Computed values

[scalar-relativistic ωB97M-V] an isolated pair of neutral He and Ti atoms, lowest electronic state found, spin-unrestricted (remark: unlike r2SCAN's): excess of α over β electrons at an interatomic distance of 0.25 Å = 2, excess of α over β electrons at an interatomic distance of 0.3 Å = 2, excess of α over β electrons at an interatomic distance of 0.35 Å = 2, excess of α over β electrons at an interatomic distance of 1.1 Å = 2, excess of α over β electrons at an interatomic distance of 1.2 Å = 2, excess of α over β electrons at an interatomic distance of 1.3 Å = 2
[scalar-relativistic r2SCAN] an isolated pair of neutral Li and Si atoms, lowest electronic state found, spin-unrestricted: excess of α over β electrons at an interatomic distance of 0.6 Å = 1, excess of α over β electrons at an interatomic distance of 0.7 Å = 1, excess of α over β electrons at an interatomic distance of 0.8 Å = 1, excess of α over β electrons at an interatomic distance of 0.9 Å = 1, excess of α over β electrons at an interatomic distance of 1 Å = 1, excess of α over β electrons at an interatomic distance of 1.1 Å = 1
[scalar-relativistic r2SCAN] an isolated pair of neutral Na and S atoms, lowest electronic state found, spin-unrestricted: excess of α over β electrons at an interatomic distance of 1.5 Å = 1, excess of α over β electrons at an interatomic distance of 1.6 Å = 1, excess of α over β electrons at an interatomic distance of 1.8 Å = 1, excess of α over β electrons at an interatomic distance of 2 Å = 1, excess of α over β electrons at an interatomic distance of 2.2 Å = 1
[scalar-relativistic r2SCAN] an isolated pair of neutral Pd and Bi atoms, lowest electronic state found, spin-unrestricted: excess of α over β electrons at an interatomic distance of 0.4 Å = 1, excess of α over β electrons at an interatomic distance of 0.45 Å = 1, excess of α over β electrons at an interatomic distance of 0.5 Å = 1, excess of α over β electrons at an interatomic distance of 0.7 Å = 1, excess of α over β electrons at an interatomic distance of 0.8 Å = 1, excess of α over β electrons at an interatomic distance of 0.9 Å = 1
[scalar-relativistic Hartree-Fock] an isolated pair of neutral Ge and Hf atoms, lowest electronic state found, spin-unrestricted (remark: unlike r2SCAN's): excess of α over β electrons at an interatomic distance of 1.4 Å = 2, excess of α over β electrons at an interatomic distance of 1.5 Å = 2, excess of α over β electrons at an interatomic distance of 1.6 Å = 2, excess of α over β electrons at an interatomic distance of 1.8 Å = 2, excess of α over β electrons at an interatomic distance of 2 Å = 2, excess of α over β electrons at an interatomic distance of 2.2 Å = 4
[scalar-relativistic Hartree-Fock] single gas-phase pair of neutral Fe and Re atoms, lowest-energy spin-unrestricted solution found (remark: unlike r2SCAN's): excess of α over β electrons at an interatomic distance of 0.45 Å = 3, excess of α over β electrons at an interatomic distance of 0.5 Å = 5, excess of α over β electrons at an interatomic distance of 1.1 Å = 1, excess of α over β electrons at an interatomic distance of 1.5 Å = 1, excess of α over β electrons at an interatomic distance of 1.6 Å = 1, excess of α over β electrons at an interatomic distance of 1.8 Å = 1
[scalar-relativistic PBE0] single gas-phase pair of neutral Co and Se atoms, lowest-energy spin-unrestricted solution found (remark: unlike r2SCAN's): excess of α over β electrons at an interatomic distance of 0.4 Å = 1, excess of α over β electrons at an interatomic distance of 1.3 Å = 3
[scalar-relativistic r2SCAN] an isolated pair of neutral Br atoms, lowest electronic state found, spin-unrestricted: excess of α over β electrons at an interatomic distance of 0.8 Å = 0.00, excess of α over β electrons at an interatomic distance of 0.9 Å = 0.00, excess of α over β electrons at an interatomic distance of 1 Å = 0.00, excess of α over β electrons at an interatomic distance of 1.1 Å = 0.00, excess of α over β electrons at an interatomic distance of 1.2 Å = 0.00, excess of α over β electrons at an interatomic distance of 1.3 Å = 0.00